We ran r2SCAN on the point defect Na_Ga in chalcopyrite CGSe [I-42d, #122] (site fraction 1/10) and found that its length of lattice vector a is 5.615 Å, its lattice constant c is 11.23 Å, its avg. dopant–NN distance (4 neighbors) is 2.687 Å and its change in cell volume per atom is 1.469 %.